At the r2SCAN with HSE06 band edges level, N on S's site in AgHg2GaS4 [I-42m] (in the growth that favours it most) shows a formation energy E_f of the defect with charge +3 for a Fermi level at the top of the valence band of 3.19 eV, a formation energy E_f of the defect with charge +2 for a Fermi level at the top of the valence band of 3.26 eV, a formation energy E_f of the defect with charge 0 for a Fermi level at the top of the valence band of 3.78 eV and a formation energy E_f of the defect with charge -1 for a Fermi level at the top of the valence band of 4.28 eV. At the r2SCAN with HSE06 band edges level, Se substituting for P in IrPTe [Pbca, no. 61] (in the growth environment that most promotes this defect) (remark: further charges may be stable) shows a formation energy E_f of the defect with charge +1 for a Fermi level at the top of the valence band of -0.23 eV and a formation energy E_f of the defect with charge 0 for a Fermi level at the top of the valence band of 1.27 eV. According to r2SCAN with HSE06 band edges, a native Mg interstitial in dimagnesium carbide [Fm3̄m, no. 225] (in the growth environment that most promotes this defect) (remark: further charges may be stable) has a formation energy E_f of the defect with charge +2 for a Fermi level at the top of the valence band of 1.39 eV, a formation energy E_f of the defect with charge +1 for a Fermi level at the top of the valence band of 2.72 eV and a formation energy E_f of the defect with charge 0 for a Fermi level at the top of the valence band of 4.11 eV. According to r2SCAN with HSE06 band edges, a Pb-site vacancy in PZT 75/25 [P1, no. 1] (Wyckoff site 1a, (x, y, z) = (0.24, 0.5, 0.74), atomic chemical potentials minimizing the defect formation energy) (remark: further charges may be stable) has a formation energy E_f of the defect with charge -2 for a Fermi level at the top of the valence band of 4.00 eV. According to r2SCAN with HSE06 band edges, H at an interstitial site in C40 molybdenum disilicide (in the growth environment that most promotes this defect) has a formation energy E_f of the defect with charge +1 for a Fermi level at the top of the valence band of 2.30 eV, a formation energy E_f of the defect with charge 0 for a Fermi level at the top of the valence band of 2.84 eV and a formation energy E_f of the defect with charge -1 for a Fermi level at the top of the valence band of 4.01 eV. According to r2SCAN with HSE06 band edges, interstitial H in MgSn2O3 [Pnma] (in the growth that favours it most) has a formation energy E_f of the defect with charge +1 for a Fermi level at the top of the valence band of 0.58 eV and a formation energy E_f of the defect with charge -1 for a Fermi level at the top of the valence band of 2.60 eV. According to r2SCAN with HSE06 band edges, Al on Be's site in Ag2BeSiS4 [I-4] (in the growth that favours it most) has a formation energy E_f of the defect with charge +1 for a Fermi level at the top of the valence band of -0.88 eV, a formation energy E_f of the defect with charge 0 for a Fermi level at the top of the valence band of 2.29 eV and a formation energy E_f of the defect with charge -1 for a Fermi level at the top of the valence band of 5.20 eV. At the r2SCAN with HSE06 band edges level, an O-site vacancy in AuOF [R3̄, no. 148] (reservoirs: phases into which the host would decompose) (remark: further charges may be stable) shows a formation energy E_f of the defect with charge 0 for a Fermi level at the top of the valence band of 1.56 eV and a formation energy E_f of the defect with charge -1 for a Fermi level at the top of the valence band of 4.24 eV. At the r2SCAN with HSE06 band edges level, Cl substituting for O in Zn₄B₆O₁₃ [I4̄3m, no. 217] (Wyckoff site 2a, (x, y, z) = (0, 0, 0), atomic chemical potentials minimizing the defect formation energy) (remark: further charges may be stable) shows a formation energy E_f of the defect with charge +1 for a Fermi level at the top of the valence band of -1.98 eV and a formation energy E_f of the defect with charge -1 for a Fermi level at the top of the valence band of 7.98 eV. According to r2SCAN with HSE06 band edges, Ca vacancy in Ca6HfO8 [Fm-3m] (in the growth that favours it most) has a formation energy E_f of the defect with charge +1 for a Fermi level at the top of the valence band of 3.75 eV, a formation energy E_f of the defect with charge -1 for a Fermi level at the top of the valence band of 4.75 eV and a formation energy E_f of the defect with charge -2 for a Fermi level at the top of the valence band of 6.38 eV. At the r2SCAN+rVV10 with HSE06 band edges level, Al substituting for Sn in Ag₂HgSnTe₂S₂ [C2, no. 5] (in the growth environment that most promotes this defect) shows a formation energy E_f of the defect with charge 0 for a Fermi level at the top of the valence band of 1.09 eV and a formation energy E_f of the defect with charge -1 for a Fermi level at the top of the valence band of 1.21 eV. At the r2SCAN with HSE06 band edges level, interstitial Zr in SrZr4(PO4)6 [R-3] (in the growth that favours it most) (remark: further charges may be stable) shows a formation energy E_f of the defect with charge +4 for a Fermi level at the top of the valence band of -9.26 eV, a formation energy E_f of the defect with charge +3 for a Fermi level at the top of the valence band of -6.69 eV, a formation energy E_f of the defect with charge +2 for a Fermi level at the top of the valence band of -3.12 eV, a formation energy E_f of the defect with charge +1 for a Fermi level at the top of the valence band of 1.98 eV and a formation energy E_f of the defect with charge 0 for a Fermi level at the top of the valence band of 7.87 eV.